Simulation summary

r²SCAN+U+rVV10 predicts that FeWBr<sub>3</sub>Cl<sub>3</sub> (space group No. 51) has a shear modulus of elasticity of 7 GPa and an elastic modulus of 18 GPa.

r²SCAN gives RuIr<sub>3</sub>O<sub>8</sub> (space group No. 71) a shear modulus of elasticity of 108 GPa and an elastic modulus of 288 GPa.

r²SCAN predicts that CoPd<sub>5</sub>Si<sub>2</sub> (space group No. 11) has a shear modulus of elasticity of 46 GPa and an elastic modulus of 125 GPa.

r²SCAN gives Fe<sub>6</sub>CoPt (space group No. 200) a shear modulus of elasticity of 93 GPa and an elastic modulus of 240 GPa.

r²SCAN gives Sc<sub>2</sub>ZrCo (space group No. 63) a shear modulus of elasticity of 30 GPa and an elastic modulus of 81 GPa.

PBEsol gives Co<sub>2</sub>PdS<sub>4</sub> (space group No. 160) a shear modulus of elasticity of 42 GPa and an elastic modulus of 115 GPa.

r²SCAN predicts that WNiBe (space group No. 62) has a shear modulus of elasticity of 155 GPa and an elastic modulus of 387 GPa.

r²SCAN predicts that Mn<sub>5</sub>Ge<sub>3</sub> (space group No. 193) has a shear modulus of elasticity of 62 GPa and an elastic modulus of 155 GPa.

r²SCAN predicts that FeZn (space group P4/mmm) has a shear modulus of elasticity of 55 GPa and an elastic modulus of 147 GPa.

r²SCAN+rVV10 gives HoOBr (space group No. 59) a shear modulus of elasticity of 17 GPa and an elastic modulus of 43 GPa.

r²SCAN+U predicts that Mn<sub>2</sub>InF<sub>5</sub> (space group No. 4) has a shear modulus of elasticity of 17 GPa and an elastic modulus of 48 GPa.

r²SCAN+U gives Na<sub>2</sub>FeRh<sub>3</sub>O<sub>7</sub> (space group No. 194) a shear modulus of elasticity of 77 GPa and an elastic modulus of 198 GPa.